Computed values

## NaZnAs (F-43m, No. 216)
r2SCAN+rVV10 results
ΔHf: -0.38 eV per atom

## Ba3SiO (Pnma)
r2SCAN results
ΔHf: -1.40 eV per atom